Simulation summary

Compound; Space group; Method; Remark; ΔEf [eV/atom]
cubic AgAlLi2; F-43m; PBEsol+D3(BJ); -; -0.27
tetragonal CGePbSn; P-4m2; LDA; -; 0.81
monoclinic CNTaV; Cm; PET-MAD-S 1.6 (machine-learned potential); -; -0.89
monoclinic ordered Ta1.5Nb0.5S5; Pm; LDA; -; -0.85
cubic Ag3Mo; Fm-3m; MACE-MPA-0 (machine-learned potential); not the ground state; 0.64
NaV2O5; Pmmn; PBEsol; -; -2.38
L12 AuAg3; Pm-3m; PBE; -; -0.05
tetragonal MgO3Sn2; P4/nmm; rev-vdW-DF2; -; -1.79
monoclinic Ge2Si2V3W; Pm; r2SCAN; -; -0.12
Chevrel-phase Mo6Se8Tl; -; vdW-DF-cx; -; -0.49
monoclinic Bi2Li3Mg2; C2/m; PBEsol; -; -0.17
In3GaSb4; Cm; PBEsol; -; -0.07